Within r2SCAN+rVV10, HgCs2SbCl6 [Fm-3m] is found to have a bulk modulus of 26 GPa.
Mg5OS4 [R-3m] was studied in r2SCAN+rVV10, where its density equals 2.81 g/cm3 and its cohesive energy of the solid equals 4.24 eV/atom.
A (0001) slab of W2Sn3O9 [P63/m] was studied in r2SCAN, where its valence band maximum below the vacuum level equals 7.51 eV.
Within r2SCAN+rVV10, Sb3O6B [P21] is found to have a volume per atom of 16.0 A^3/atom.
Within r2SCAN, Cu5Si3 [Pbam] is found to have an enthalpy of formation of 0.09 eV/atom.
SnF3 [P6/mmm] was studied in r2SCAN+rVV10, from the Fermi surface, where its average unscreened plasma frequency equals 2.80 eV.
Within G₀W₀@r2SCAN, PtSi2 [Pnnm] is found to have an inelastic lifetime τ of 2 eV electrons in the G0W0 approximation of 9.4 fs, a G₀W₀ IMFP for 2 eV electrons of 6.3 nm, a G₀W₀ IMFP for 5 eV electrons of 2.8 nm, a τ_h at 2 eV (G₀W₀) of 5.8 fs and a hot-hole inelastic mean free path λ_h at 2 eV from one-shot GW of 3.1 nm.
Experiment gives InLiS2 (Pna21) a density of 3.44 g/cm³ (single crystal, annealed, rose-coloured). chalcopyrite InLiS2 was studied in r2SCAN, where its density equals 3.38 g/cm3, its E_compound − E_competing phases equals -62 meV per atom and its cohesive energy of the solid equals 3.60 eV/atom.
Within r2SCAN+U, double perovskite MnNiTl2O6 is found to have a largest site-resolved magnetic moment of 2.77 μ_B, a saturation magnetic polarisation J_s of 0.53 T and an energy by which FM order is favored over the best competing order of 14 meV per magnetic atom.
Within r2SCAN, a (1 1 1) slab of GaCo4FeMnSi [P4/mmm] is found to have a vacuum work function of 4.30 eV.
A (1 2 1) slab of SnHgCuAgTe4 [I-4] was studied in r2SCAN+rVV10, where its surface energy γ equals 0.45 J/m^2.
Within HSE06, CuHgInTe3 [P2221] is found to have an enthalpy of formation of -0.38 eV/atom.
Within r2SCAN, Ca5Ti3Ta4N12 [P-3m1] is found to have a volume per atom of 11.5 A^3/atom.
Within HSE06, Ga2HgGeP4 [Pmn21] (temperature: 300, grain: 50) is found to have a lattice thermal conductivity along the c axis at room temperature (BTE, HSE06) of 13.93 W/m-K and a proportion of κ_lat remaining with grain-boundary scattering in 50 nm grains at room temperature (HSE06 hybrid functional) of 28 %.
Within r2SCAN, SnZrO4 [P2/c] is found to have a κ_L along the highest-κ direction at room temperature (r2SCAN, BTE) of 14.43 W/m-K.
Within r2SCAN+rVV10, a (1 1 0) slab of chalcopyrite SnMgP2 is found to have a valence band maximum below the vacuum level of 5.69 eV.
LaLi6Sb3 [R-3m] (temperature: 300) was studied in r2SCAN, where its κ_L along the highest-κ direction at room temperature (r2SCAN, BTE) equals 2.15 W/m-K, its directionally averaged lattice thermal conductivity κ_l at room temperature for a monoisotopic composition (Peierls–Boltzmann equation, r2SCAN) equals 1.97 W/m-K, its proportion of heat-carrying phonon scattering due to four-phonon interactions in an r2SCAN BTE calculation at room temperature equals 23.0 %, its r2SCAN BTE mean free path Λ_50 at 50% thermal conductivity accumulation at room temperature equals 21.2 nm, its a-axis lattice thermal conductivity at room temperature (r2SCAN, phonon BTE) equals 2.15 W/m-K and its lattice thermal conductivity along the b axis at room temperature (BTE, r2SCAN) equals 2.15 W/m-K.
Within HSE06, Cu2Cs6Si2Te7Se [Cm] (temperature: 300) is found to have a lattice contribution to the thermal conductivity at room temperature, maximum over all directions (Boltzmann transport, HSE06) of 0.35 W/m-K, a mean phonon thermal conductivity κ_ph at room temperature for isotopically pure material (Boltzmann transport, HSE06) of 0.24 W/m-K, a 4ph share of the total scattering rate of heat-carrying phonons at room temperature (HSE06 phonon BTE) of 18.7 %, a HSE06 BTE mean free path Λ_50 at 50% thermal conductivity accumulation at room temperature of 8.6 nm, an a-axis lattice thermal conductivity at room temperature (BTE, HSE06) of 0.19 W/m-K and a BTE-calculated LTC along the b axis at room temperature using HSE06 of 0.16 W/m-K.
CuAg2AsSe4 [I-42m] was studied in HSE06, where its computed band gap E_g equals 0.39 eV.
Within HSE06 with spin-orbit coupling, AlCd3CuTe5 [C2221] is found to have an E_g,dir − E_g (HSE06+SOC) of 0.00 eV and a decrease in the HSE06 bandgap on including SOC of 0.26 eV.
Within r2SCAN, the (001) surface of Hf2NiPdGe2 [P-4m2] (no spin) (remark: may be polar) is found to have a surface energy γ of 1.79 J/m^2.
Within r2SCAN, Sn5Zr3O16 [Cmmm] (temperature: 300) is found to have a κ_L along the highest-κ direction at room temperature (r2SCAN, BTE) of 36.47 W/m-K, a directionally averaged lattice thermal conductivity κ_l at room temperature for a monoisotopic composition (Peierls–Boltzmann equation, r2SCAN) of 26.35 W/m-K, a proportion of heat-carrying phonon scattering due to four-phonon interactions in an r2SCAN BTE calculation at room temperature of 3.8 %, a r2SCAN BTE mean free path Λ_50 at 50% thermal conductivity accumulation at room temperature of 63.1 nm, an a-axis lattice thermal conductivity at room temperature (r2SCAN, phonon BTE) of 20.52 W/m-K and a lattice thermal conductivity along the b axis at room temperature (BTE, r2SCAN) of 19.62 W/m-K.
Within r2SCAN+rVV10, a (11-23) slab of Sn2Na2K2Sb2IBr [R3m] (remark: may be polar) is found to have a surface energy γ of 0.48 J/m^2.
Within r2SCAN, Bi3La4Sr2O4Te [P4/mmm] is found to have a bulk modulus of 53 GPa.
Within Meep, on r2SCAN+rVV10 with the gap of HSE06, InLiSi [F-43m] is found to have an extinction ratio of the wire grid at 365 nm of 51.6 dB and a WGP transmission T (λ = 365 nm) of 54 %.
Within Boltzmann equation in PET-MAD, on a structure that the potential relaxed and DFT didn't, Li2VSiO5 [P4/nmm] (temperature: 300) is found to have a directionally averaged lattice contribution to the thermal conductivity at room temperature (MLFF + BTE) of 3.47 W/m-K, a κ_ph at room temperature along the most thermally conductive direction, from the BTE using a machine learning potential (MLP) of 3.94 W/m-K, a phonon thermal conductivity κ_ph in the direction where it is lowest, from the Boltzmann equation with an ML potential at room temperature of 2.53 W/m-K, a κ_ph anisotropy ratio (max/min, 300 K, MLFF + BTE) of 1.56, a Tr(κ_L)/3 of the isotope-pure crystal at room temperature from the phonon Boltzmann equation with an ML interatomic potential of 3.49 W/m-K and an average phonon linewidth-to-frequency ratio at room temperature from the Boltzmann transport equation with a machine-learned interatomic potential of 7.84 %.
Na3C4S [Immm] was studied in a learned potential, harmonic, on a structure that the potential relaxed and DFT didn't, where its MLIP-predicted lowest ω_opt(Γ) (< 0 if imaginary) equals 31 1/cm, its ω_max(Γ) (MLIP, no LO-TO splitting) equals 1383 1/cm, its MLIP-predicted frequency of the softest cell-doubling mode (negative for an unstable mode) equals 14 1/cm, its imaginary soft-mode frequency from an ML potential (most negative value, 0 if none) equals 0 1/cm, its phonon ω_max (MLIP) equals 1480 1/cm and its first moment of the normalised phonon DOS from a machine-learned potential equals 501 1/cm.
Within r2SCAN+rVV10, Ag3PTe4 [Pmn21] is found to have a bulk modulus of 41 GPa.
GaIn3Zn2O8 [R-3m] was studied in HSE06, where its magnetic moment per atom equals 0.00 μB per atom.
Within r2SCAN, MgSb2 [I4122] is found to have a density of 4.74 g/cm3, an E_compound − E_competing phases of 28 meV per atom and a cohesive energy of the solid of 2.53 eV/atom.
Within r2SCAN, Au3Nd3As4 [I-43d] is found to have a G of 35 GPa and a Young's modulus E of 94 GPa.
Within r2SCAN, TcReW2 [Fm-3m] is found to have a magnetic moment per atom of 0.00 μB per atom.